Computed values

Within BLYP, Sn3Ge5S8 in #8 (ordering with Cm symmetry, 12% of pairs unlike) (remark: doubtful: it includes the strain energy of another functional's geometry) is found to have an E_rel (reference: Cm ordering, 25% unlike pairs) of -2.653 meV per atom.